trigonal Zn6STe5 (No. 156) / DFT (LDA) / theoretical smallest valence-to-conduction band gap at the same k-point 0.539 eV
rhombohedral ordered Mg0.875Zn0.125O (No. 166) / revM06 / theoretical smallest valence-to-conduction band gap at the same k-point 7.773 eV